Computed values

compound, space group, functional, result
CrKSe2, R-3m, r²SCAN, "electrons per atom (filled shells, K 3p) 6.0; band centre from the valence band top (filled shells, K 3p) -14.16 eV; electrons per atom (filled shells, Cr 3d) 4.7; band centre from the valence band top (filled shells, Cr 3d) -1.93 eV; electrons per atom (filled shells, Se 4p) 4.9; band centre from the valence band top (filled shells, Se 4p) -2.39 eV"
CuEuGa3, I4mm, r²SCAN, unscreened plasma energy of free electrons 4.48 eV; lowest plasmon 13.39 eV; plasmonic quality −ε1/ε2 at 633 nm 0.23; sunlight absorbed by an opaque piece 36 %; daylight through a 10 nm film 24 %; width of hyperbolic range 0.00 eV